Calculations on Hf substituting for Ta in Ta2NbC2 (space group R-3m) (1 in 14) with PBE yield a density of states within about 0.4 eV of the Fermi level of 0.318 states/eV per atom.

Calculations on a (0001)-oriented ordered Sn$_{0.5}$Ge$_{0.5}$ surface (space group R$\bar{3}$m, No. 166) (21.5 Å layer with hydrogen surface passivation) with LDA (remark: doubtful: the gap is so narrow that the bands may be crossed or inverted) yield a computed smallest direct gap of 0.105 eV.

Calculations on Se substituting for N (site 2 of 4) in Ti4HfCN4 (space group R3m) (8.33% Se) with r2SCAN yield a density of states within about 0.4 eV of the Fermi level of 0.390 states/eV per atom.

With r2SCAN+rVV10, we obtain for a (001)-oriented V$_2$Cl surface (space group C222, No. 21) (17.2 Å slab) a computed band gap of 0.00 eV.

Calculations on a (010)-oriented PdSeS surface (space group P2$_1$/c, No. 14) (8.6 Å slab) with PBEsol yield a work function of 4.80 eV.

With PBEsol, we obtain for Mg$_6$SbPAs$_2$ (space group Fmm2, No. 42) a bulk modulus of 46 GPa.

With r2SCAN, we obtain for a neutral Hf-on-Zr antisite in HfZr2TiO8 (space group C222) (36-atom cell) a computed widest gap near the Fermi level of 3.454 eV and a computed gap between filled and empty levels of 3.454 eV.

Calculations on an antimony dopant on a selenium site (site 1 of 6) in SnZrHfSe$_6$ (space group P3m1, No. 156) (1/24 substitution) with PBE+D3(BJ) (remark: doubtful) yield a net spin moment of the cell of 0.288 μB and a largest spin moment on one atom of 0.047 μB.